Calculated properties

Ga$_{3}$NiRh$_{2}$Hf$_{3}$ (No. 189), (10-10) slab, 12.3 Å thin film | r2SCAN+rVV10 | density of states within about 0.2 eV of the Fermi level 0.541 states/eV per atom
InSb2Te4 (R-3m), sheet, 1 layer | MS-PBEl (remark: doubtful) | density of states within about 0.2 eV of the Fermi level 0.514 states/eV per atom
Ti2Mo3 (R-3m), Nb substituting for Mo (8-fold site), 1 in 21 | MGGAC | density of states within about 0.4 eV of the Fermi level 1.002 states/eV per atom
YHBrI (P-3m1), sheet, 3 layers | DFT (LDA) | hole mass (harmonic mean over directions) 0.940 m_e
Al$_{2}$La$_{2}$Se (No. 166), (11-20) slab, 8.7 Å thin film | DFT-PBEsol | theoretical band gap 0.00 eV
GaPt$_{3}$Fe (No. 15), (100) slab, 6.5 Å thin film | HISS (remark: doubtful: it includes the strain energy of another functional's geometry) | surface energy 1.48 J/m2
Sn3Ge4Si5 (Cm), In substituting for Sn (next to 2 Ge, 1 Si and 1 Sn), 1 in 6 | DFT-PBEsol (remark: doubtful: it relaxed to a cell whose proportions differ from the given one's by over 8%) | substitution energy 0.19 eV
SnSSe (No. 160) | DFT-r2SCAN | lattice constant a 7.572 Å | lattice constant c 18.47 Å
Al$_{2}$Si$_{2}$O$_{7}$ (No. 14), (010) slab, 9.3 Å thin film | N12-SX | ionization energy 8.97 eV
LaSbO$_{4}$ (lanthanum orthoantimonate) (No. 15) | HSE06+BSE | reflectance at 589 nm 11.32 % | refractive index at 589 nm 2.014
Al$_{2}$Ag$_{2}$Y (No. 69) | TM | density of states within about 0.4 eV of the Fermi level 0.495 states/eV per atom
DyFeSi (P4/nmm) | PBEsol+DMFT | largest lasting moment of a d shell in the paramagnet 0.314 μB | largest instantaneous moment of a d shell 1.703 μB | mass enhancement of the quasiparticles 1.274
SnPd$_{2}$Se$_{3}$ (No. 147), neutral Ne interstitial, 36-atom supercell | DFT-HSE06 | density of states within about 0.4 eV of the Fermi level 0.419 states/eV per atom
PtScMg (No. 189), (10-10) slab, 6.1 Å thin film | HSE03 | density of states within about 0.2 eV of the Fermi level 0.644 states/eV per atom
Ca5S4Se (C2/m) | DFT-HSE06 | formation energy -2.28 eV/atom
Na$_{2}$RbH$_{3}$ (No. 71) | DFT-r2SCAN | lattice constant a 3.871 Å | lattice constant b 4.742 Å | lattice constant c 11.94 Å
LaNiCu2 (P-1), (001) surface, 18.0 Å film | r2SCAN+rVV10 | surface energy 1.46 J/m2
Ca$_{3}$C$_{3}$Cl$_{2}$ (No. 63), Sc substituting for Ca (8-fold site), substitution level 1/12 | DFT-PBEsol | net spin moment of the cell 1 μB | largest spin moment on one atom 0.250 μB
Pd$_{3}$FeTi$_{4}$ (No. 123), (110) slab, 8.0 Å thin film | DFT (LDA) | density of states within about 0.2 eV of the Fermi level 1.156 states/eV per atom
Ti$_{4}$HfN$_{5}$ (No. 139), Zr substituting for Hf, substitution level 1/5 | DFT-r2SCAN | density of states within about 0.4 eV of the Fermi level 0.412 states/eV per atom
YLu3W4N12 (C2) | optPBE-vdW (remark: doubtful: it includes the strain energy of another functional's geometry) | formation energy -1.13 eV/atom
Cu$_{2}$Ag$_{7}$ (No. 12), (100) slab, 13.0 Å thin film | HSE12s | work function 3.92 eV
ZnPd$_{4}$La (No. 65), neutral vacancy on the Pd sublattice (8-fold site), 36-atom supercell | DFT-HSE06 | density of states within about 0.4 eV of the Fermi level 0.274 states/eV per atom
ilmenite-type ZnTiO3 (R-3) | PBEsol+DMFT | largest lasting moment of a d shell in the paramagnet 0.016 μB | largest instantaneous moment of a d shell 1.172 μB